With ωB97M-V//ωB97X-D3(BJ), we obtain for the gas-phase dissociation RuOI⁻ → RuO⁻ + I (remark: not checked against measurements) a fragmentation energy at 0 K of 3.80 eV.
With ωB97M-V//ωB97X-D3(BJ), we obtain for formation of the H⁺ fragment ion from gaseous Ga(O)H⁺ by neutral loss of GaO (remark: not checked against measurements) a fragmentation energy at 0 K of 6.66 eV.